First-principles data

At the B3LYP-D4/C-PCM level, the first intermediate in the aqueous cleavage of the Si-O bond of Si(OH)F2-OSi(OH)3 (a cluster model of SiO2) by two HF (3 further explicit waters, etchant at 1 mol/L, its parts already together, associative path; at this point: adduct) shows a r(Si–O_leaving) of 1.656 angstrom.

According to ωB97X-D3(BJ), the gas-phase protolysis SiH3N(CH3)2 + PH3 → CH3N(CH3)SiH2PH2 + H2 has a distance between the Si and H atoms of the reacting bond in the first reactant of 1.49 angstrom, a Mayer bond order of the reacting Si-H bond in the first reactant of 0.95, a Hirshfeld charge q_Si in reactant 1 of 0.34 e, a length of the reacting H–P bond in the second reactant of 1.42 angstrom and a Mayer bond order (MBO) of the reactive H–P bond in the second reactant of 0.98.